{"compound": "FeIn2", "space_group": "Fmmm", "method": "vdW-DF-cx", "remark": "not the ground state", "density of electronic states g(E) within roughly 0.4 eV on either side of the Fermi level [states/eV per atom]": 0.732, "highest spin magnetic moment among all atomic sites [μB]": 1.846}
{"compound": "MgLaAgSiGe", "space_group": "C2221", "method": "r2SCAN+SOC", "density of electronic states g(E) within roughly 0.4 eV on either side of the Fermi level [states/eV per atom]": 0.392, "mixing energy relative to MgLaAgSi2 and MgLaAgGe2 in the I-4m2 structure [meV per atom]": 2.249}
{"compound": "LaSc2Ga3", "space_group": "P4/mmm", "method": "r2SCAN+SOC", "density of electronic states g(E) within roughly 0.4 eV on either side of the Fermi level [states/eV per atom]": 0.533}
{"compound": "BaSrRuCdO6", "space_group": "Cm", "method": "AM05", "density of electronic states g(E) within roughly 0.4 eV on either side of the Fermi level [states/eV per atom]": 0.422, "spin polarization ratio near the Fermi energy [%]": 67.16, "highest spin magnetic moment among all atomic sites [μB]": 1.234}